- hexagonal Al$_2$GaN$_3$ (space group P6$_3$mc), neutral Al vacancy (VAl) (site 2 of 2), simulation box of 48 atoms: GGA-PBE (remark: doubtful: the moment doesn't fit the electron count, so bands are partly filled on this k-mesh) net spin moment of the cell 2.03 μB, largest spin moment on one atom 0.450 μB
- orthorhombic TiSiO$_4$ (space group Pmn2$_1$), As-for-O substitution (AsO) (next to 1 Si and 2 Ti), dopant: As, 12.5%: PBE+D2 net spin moment of the cell 1 μB, largest spin moment on one atom 0.263 μB
- TiSnS3Se (space group P3m1), N substituting for S (site 1 of 3), under +1.6% of biaxial strain in the (0001) plane, 1 in 12: r2SCAN+rVV10 (remark: doubtful) net spin moment of the cell 0.424 μB, largest spin moment on one atom 0.264 μB
- ZrSiC2 (space group R3m), N substituting for C (next to 1 Si), under +3.6% of biaxial strain in the (0001) plane (on the ordered crystal's own axes), 1 in 14: GGA-PBE (remark: doubtful: the moment doesn't fit the electron count, so bands are partly filled on this k-mesh) net spin moment of the cell 0.555 μB, largest spin moment on one atom 0.037 μB
- PbCl$_2$, Te-for-Cl substitution (TeCl) in a sheet, dopant: Te, 12.5%: RPBE net spin moment of the cell 1 μB, largest spin moment on one atom 0.635 μB
- rhombohedral ordered AlP$_{0.8}$As$_{0.2}$ (space group R3m), neutral P vacancy (VP) (site 1 of 4), simulation box of 30 atoms: GGA-PBE (remark: doubtful) net spin moment of the cell 0.334 μB, largest spin moment on one atom 0.024 μB
- LiF, O-for-F substitution (OF), on 1 of 27 sublattice sites: GGA-PBEsol net spin moment of the cell 1 μB, largest spin moment on one atom 0.727 μB
- Ba2Sr2MoRuO8 (space group C2), Y substituting for Sr (site 1 of 2), 1 in 6: GGA-PBE net spin moment of the cell 1 μB
- cubic MoLiCsO$_4$ (space group F$\bar{4}$3m), Co-for-Li substitution (CoLi), on 1 of 4 sublattice sites: revPBE net spin moment of the cell 2 μB, largest spin moment on one atom 2.038 μB
- monoclinic ordered Hf$_{0.25}$Ti$_{0.75}$O$_2$ (space group P2), Nb-for-Ti substitution (NbTi) (site 2 of 3), on 1 of 6 sublattice sites: GGA-PBEsol net spin moment of the cell 0.999 μB, largest spin moment on one atom 0.247 μB
- KRbAgAlF6 (space group F-43m), neutral K vacancy, 40-atom cell: GGA-PBEsol net spin moment of the cell 1 μB, largest spin moment on one atom 0.176 μB
- rhombohedral GaP (space group R$\bar{3}$m), neutral Ga-on-P antisite (GaP), simulation box of 28 atoms: DFT-LDA net spin moment of the cell 0.000 μB, largest spin moment on one atom 0.000 μB
- orthorhombic Mg$_8$O$_7$N (space group Fmmm), dopants close together: GGA-PBEsol net spin moment of the cell 2 μB, largest spin moment on one atom 0.516 μB, interaction energy of the pair (negative for attraction) -0.542 eV
- orthorhombic ordered Ga$_{0.25}$Al$_{0.75}$P$_{0.75}$As$_{0.25}$ (space group Pmm2), neutral Al vacancy (VAl) (site 3 of 3), simulation box of 32 atoms: PBEsol+D3(BJ) (remark: doubtful: the cell, or its vacuum, may be too small for this result) net spin moment of the cell 0.951 μB, largest spin moment on one atom 0.123 μB
- Al2PAs (space group Cm), neutral As vacancy, under -3.6% of biaxial strain in the (11-20) plane ({110} on the underlying cubic axes), 36-atom cell: DFT-LDA (remark: doubtful) net spin moment of the cell 0.030 μB, largest spin moment on one atom 0.006 μB
- VCoSi (space group F-43m), Pd substituting for Co, 12.5% Pd: GGA-PBEsol (remark: doubtful) net spin moment of the cell 0.256 μB, largest spin moment on one atom 0.035 μB